| formula | symmetry | system | theory | V_PBEsol [Å³ per atom] | energy of formation ΔE_f (GGA-PBEsol) [eV atom⁻¹] |
|---|---|---|---|---|---|
| ZrNb5 | P-3m1, No. 164 | compare: elements | DFT (PBEsol) | 18.17 | 0.051 |
| In6SnO7(OH)7 | P1, No. 1 | compare: mixture | DFT (PBEsol) | 10.08 | -1.453 |
| Sc2Mg6N | P-3m1 | compare: mixture | DFT (PBEsol) | 20.20 | -0.480 |
| LaNiC | P4_2/mmc, No. 131 | compare: mixture | DFT (PBEsol) | 16.79 | -0.268 |